Calculated properties

| formula | space group | case | theory | remark | result |
|---|---|---|---|---|---|
| hydroxylated monoclinic HfO2(001), with 7.6 bridging OH per nm² | - | band of the bend of OH bonded to two Hf (the 3rd highest in wavenumber of 5 such; one mode per cell) at the reacting site after the step O-H* + (O)2HfCl2* → (O)3HfCl* + HCl (earlier: HfCl4 binds at O-H and loses Cl as HCl, then the grafted group loses Cl as HCl to another O-H; one surface proton had also moved), 1.1 nm² cell | rev-vdW-DF2 | not checked against measurements; the product may have lower forms | IR intensity per cell from the dynamic dipole normal to the surface 1.8 km/mol |
| WSi<sub>2</sub> | I4/mmm, #139 | Si vacancy | r2SCAN meta-GGA | this method missed its lab check on diffusion in compounds; may not be converged with the cell's size | E<sub>f</sub>,eff (300 °C, stoichiometric composition) 2.01 eV |
| IrO<sub>2</sub> | P4<sub>2</sub>/mnm, #136 | Cl<sub>i</sub> diffusion, Cl sitting on an O site, O displaced, slowest direction, in-plane (001) | RPBE + harmonic transition-state theory on rescaled r2SCAN geometries and vibrations | not checked against measurements; one saddle of the network is mostly a move of host atoms, with an assumed prefactor; an unconverged hop may be higher; a lower path may have been missed; most of the impurity would be trapped at vacancies, so a measured diffusivity would be lower; reaching this path from the most stable site may cost more | log₁₀[D(100 °C)/(m² s⁻¹)] -22.1; log₁₀[D(400 °C)/(m² s⁻¹)] -15.8; log₁₀[D(800 °C)/(m² s⁻¹)] -13.0; activation energy for diffusion from the Arrhenius slope at 400 °C 1.03 eV; log₁₀ of the diffusivity prefactor in m²/s at 400 °C -8.1 |
| gaseous P2H4 | - | name: diphosphane | binary-encounter-Bethe (BEB) theory on G0W0 levels//ωB97X-D3(BJ) | not checked against measurements | total cross section for ionization by electron impact at 70 eV 9.36 Å²; total cross section for ionization by electron impact at 100 eV 8.61 Å²; total cross section for ionization by electron impact at 200 eV 6.29 Å²; total cross section for ionization by electron impact at 500 eV 3.46 Å²; total cross section for ionization by electron impact at 1000 eV 2.04 Å² |
| cristobalite-like GeSe<sub>2</sub> | I-42d, #122 | Ta interstitial defect | HSE06 hybrid DFT | - | nearest-neighbour Ta–Se distance, charge state +3 2.53 Å; nearest-neighbour Ta–Se distance, charge state +2 2.45 Å; nearest-neighbour Ta–Se distance, charge state +1 2.46 Å; nearest-neighbour Ta–Se distance, charge state 0 2.49 Å; nearest-neighbour Ta–Se distance, charge state -2 2.51 Å; nearest-neighbour Ta–Se distance, charge state -3 2.51 Å |
| non-crystalline GeO<sub>2</sub> | - | reaction Ge-O + NH3 → Ge-NH2 + H-O of one molecule with one Ge-O bond, at one 1.76 Å Ge–O bond picked for a low product, with the attacked Ge bonded to 4 O, and the leaving O to 2 Ge at 142° to the bond, with the molecule next to it before reaction | r2SCAN+rVV10 | a learned potential made the glass | distance between the attacked Ge and the leaving O 1.85 Å; internuclear distance r between the attacked germanium and the nitrogen of the attacking molecule 2.06 Å; distance d(N–H) between the molecule's N and the H being transferred 1.03 Å; distance of the transferred hydrogen atom from the leaving oxygen atom 2.48 Å |
| the reaction cyclo[C(CH3)(NCH3)N(CH3)Si]* → SiN(C(CH3)(NCH3))(CH3)* on Ni(111) | - | - | r2SCAN+rVV10//rev-vdW-DF2 | the same calculation in rev-vdW-DF2 missed its lab check; a bond is so stretched that an adsorbate may be little more than its pieces; the saddle has no imaginary mode on a rigid slab | energy barrier for the surface reaction from the adsorbed initial state 0.04 eV |
| 3C-SiC(001)-2×1, otherwise covered with H | - | reaction CH3* → CH3(g) (desorption of a radical) at a surface Si atom, H bonded to a neighbouring Si, A = 1.52 nm² per cell | rev-vdW-DF2//r2SCAN+rVV10 | not checked against measurements | calculated desorption energy 3.52 eV |